an N vacancy near the interface of SiO2 on the polar faces of GaN, 5.9 Å into the GaN from interface 2, the N face, (000-1), of GaN against SiO2
functional: TASK
remark: one site in one model; the same calculation in HSE06 missed its lab check
(+1/0) charge transition level above the VBM of GaN: 2.58 eV
(0/-1) charge transition level above the VBM of GaN: 2.63 eV